DFT results

Calculations on Ag at the Σ7 symmetric tilt GB with (321) boundary plane and [1̄11] rotation axis in fcc Ir (solute concentration at the boundary of 1 atom/0.83 nm²) with RPBE (remark: only its sign in r2SCAN was checked against measurements) yield a Rice-Wang change in the work of separation per solute atom (negative if embrittling) (solute left where the cleavage finds it) of -1.17 eV.
With LDA on PBEsol geometries, we obtain for a random distribution of Zn on the Mo sublattice of Mo in Im3̄m, No. 229 (c = 12.0/100 per lattice site) a density of states at the Fermi level of 0.61 states/(eV atom).
With transition-state theory on HSE06-D3(BJ)//r2SCAN+rVV10, we obtain for the reaction C3H7* → H* + C3H6(g) (β-hydride elimination; the group's β H atom goes to the Si atom that bore the alkyl) at the two atoms of one dimer (Si-C3H7 and Si-H) on otherwise H-passivated Si(001)-(2 × 1) surface (lateral cell size 2.36 nm²) (remark: not checked against measurements) a log10 of the rate constant of crossing the barrier in s⁻¹ (400 °C) of -10.1, a log10 of the rate constant of crossing the barrier in s⁻¹ (600 °C) of -4.6, a log10 of the rate constant of crossing the barrier in s⁻¹ (800 °C) of -1.2 and a log10 of the rate constant of crossing the barrier in s⁻¹ (1000 °C) of 1.2.
Calculations on the dissociation of adsorbed TaF₅ into adsorbed TaF₄ and F on the I-covered, Si-terminated TaSi₂(101̄2) surface (6.5 I nm⁻²) (lateral cell area: 1.53 nm²) with r2SCAN+rVV10//rev-vdW-DF2 (remark: the same calculation in rev-vdW-DF2 missed its lab check on clean surfaces' barriers; the surface itself rearranges; an adsorbed state may be short-lived; the search may have missed a lower arrangement of the layer) yield an activation barrier from the adsorbed reactant of 1.64 eV.